Calculated properties

[PBE] BiAlSc2O6 [R3, #146], R3 order with 38% unlike pairs (remark: doubtful: it includes the strain energy of another functional's geometry): relative energy vs. the R3 ordering with 100% heteroatomic pairs = -10.59 meV per atom
[r²SCAN] NbTaLi2O6 [R3, #146], R3 order with 77% unlike pairs (remark: doubtful: it includes the strain energy of another functional's geometry): relative energy vs. the R3 ordering with 100% heteroatomic pairs = 58.28 meV per atom